DFT results

1. clean Rh(111), S atom (bonded to 4 F, and to 2 Rh of the surface) of intact adsorbed SF4, coverage 1.01 per nm²: r2SCAN ΔSCF on r2SCAN+rVV10 geometries (remark: not checked against measurements) core-level S 2p3/2 binding-energy shift (relative to S bonded to 4 F in gaseous SF4, after adding the adsorbate-free surface's work function) -5.47 eV, initial-state part of the S 2p3/2 shift (relative to S bonded to 4 F in gaseous SF4, after adding the adsorbate-free surface's work function) -0.80 eV, final-state (screening) part of the S 2p3/2 shift (relative to S bonded to 4 F in gaseous SF4, after adding the adsorbate-free surface's work function) -4.67 eV
2. pristine TiN (100) facet, S atom (in CH3O2S; bonded to 2 O and C) of reacted MeSO3H (split into CH3O2S (on Ti) and OH (on Ti)), coverage 0.86 per nm²: PBEsol ΔSCF on r2SCAN+rVV10 geometries (remark: not checked against measurements; other products may be lower) core-level S 2p3/2 binding-energy shift (relative to S bonded to 3 O and C in gaseous MeSO3H, after adding the adsorbate-free surface's work function) -4.91 eV
3. Ru(0001) slab with an ordered (2×2) overlayer of O adatoms in threefold hcp positions (¼ monolayer), S atom (in C6H5S; bonded to C, and to 2 Ru of the surface) of reacted PhSH (split into C6H5S (on O and Ru) and H (on Ru)), coverage 0.99 per nm²: r2SCAN ΔSCF on r2SCAN+rVV10 geometries (remark: not checked against measurements; other products may be lower) core-level S 2p3/2 binding-energy shift (relative to S bonded to H and C in gaseous PhSH, after adding the adsorbate-free surface's work function) -2.05 eV, initial-state part of the S 2p3/2 shift (relative to S bonded to H and C in gaseous PhSH, after adding the adsorbate-free surface's work function) 1.31 eV, final-state (screening) part of the S 2p3/2 shift (relative to S bonded to H and C in gaseous PhSH, after adding the adsorbate-free surface's work function) -3.36 eV
4. bare RuAl(110), S atom (bonded to H and C, and to 2 Ru of the surface) of intact adsorbed MeSH, coverage 1.00 per nm²: r2SCAN ΔSCF on r2SCAN+rVV10 geometries (remark: not checked against measurements; at best metastable, as a reacted form is lower) core-level S 2p3/2 binding-energy shift (relative to S bonded to H and C in gaseous MeSH, after adding the adsorbate-free surface's work function) -0.48 eV, initial-state part of the S 2p3/2 shift (relative to S bonded to H and C in gaseous MeSH, after adding the adsorbate-free surface's work function) 3.07 eV, final-state (screening) part of the S 2p3/2 shift (relative to S bonded to H and C in gaseous MeSH, after adding the adsorbate-free surface's work function) -3.55 eV
5. clean Mo(110), S atom (bonded to 4 Mo of the surface) of reacted COS (split into CO (on Mo) and S (on Mo)), coverage 0.89 per nm²: PBEsol ΔSCF on r2SCAN+rVV10 geometries (remark: not checked against measurements; other products may be lower) core-level S 2p3/2 binding-energy shift (relative to S bonded to C in gaseous COS, after adding the adsorbate-free surface's work function) -4.16 eV
6. Si(100)-(2×1) with the dangling bond of every dimer atom saturated by one H, S atom (in O2S; bonded to 2 O, and to Si of the surface) of reacted SO2 (inserted into a surface Si-Si bond), coverage 0.85 per nm²: r2SCAN ΔSCF on r2SCAN+rVV10 geometries (remark: not checked against measurements; other products may be lower; less sure, as electrons probably drifted into a level that the hole pulls down) core-level S 2p3/2 binding-energy shift (relative to S bonded to 2 O in gaseous SO2) -4.75 eV, final-state (screening) part of the S 2p3/2 shift (relative to S bonded to 2 O in gaseous SO2) -3.36 eV
7. amorphous SiO2 with 4.1 OH per nm², S atom (in CH3O3S; bonded to 3 O and C) of the adsorbed product of the step OH* + MeSO3H → O3SMe* + H2O, coverage 0.69 per nm²: PBEsol ΔSCF on r2SCAN+rVV10 geometries (remark: not checked against measurements; one small patch, and a learned potential made the glass; the surface is metastable, as it has a lower form; the product may have lower forms) core-level S 2p3/2 binding-energy shift (relative to S bonded to 3 O and C in gaseous MeSO3H) -0.04 eV
8. clean (0001) face of Al2O3 in the alpha phase, S atom (bonded to H and C, and to Al of the surface) of intact adsorbed MeSH, coverage 0.73 per nm²: PBEsol ΔSCF on r2SCAN+rVV10 geometries (remark: not checked against measurements) core-level S 2p3/2 binding-energy shift (relative to S bonded to H and C in gaseous MeSH) 0.62 eV
9. bare Cu(111), S atom (bonded to 2 C, and to Cu of the surface) of intact adsorbed thiophene, coverage 1.14 per nm²: PBEsol ΔSCF on r2SCAN+rVV10 geometries (remark: not checked against measurements) core-level S 2p3/2 binding-energy shift (relative to S bonded to 2 C in gaseous thiophene, after adding the adsorbate-free surface's work function) -0.79 eV
10. clean CoSi2(111) with the surface stacking sequence Si/Co/Si, S atom (in SH; bonded to H, and to Si and Co of the surface) of reacted H2S (split into SH (on Co and Si) and H (on Co)), coverage 0.91 per nm²: PBEsol ΔSCF on r2SCAN+rVV10 geometries (remark: not checked against measurements; other products may be lower) core-level S 2p3/2 binding-energy shift (relative to S bonded to 2 H in gaseous H2S, after adding the adsorbate-free surface's work function) -2.37 eV
11. bare β-Si3N4(0001), S atom (bonded to H and C, and to Si of the surface) of intact adsorbed EtSH, coverage 0.67 per nm²: HSE06 ΔSCF on r2SCAN+rVV10 geometries (remark: not checked against measurements; the surface is metastable, as it has a lower form; at best metastable, as a reacted form is lower) core-level S 2p3/2 binding-energy shift (relative to S bonded to H and C in gaseous EtSH) 1.18 eV
12. bare, unpassivated NiSi(010) (space group No. 62, Pnma setting, b shortest), S atom (bonded to O and 2 Cl, and to Si of the surface) of intact adsorbed SOCl2, coverage 0.89 per nm²: PBEsol ΔSCF on r2SCAN+rVV10 geometries (remark: not checked against measurements; the thin slab distorts; the surface is metastable, as it has a lower form; at best metastable, as a reacted form is lower) core-level S 2p3/2 binding-energy shift (relative to S bonded to O and 2 Cl in gaseous SOCl2, after adding the adsorbate-free surface's work function) -5.38 eV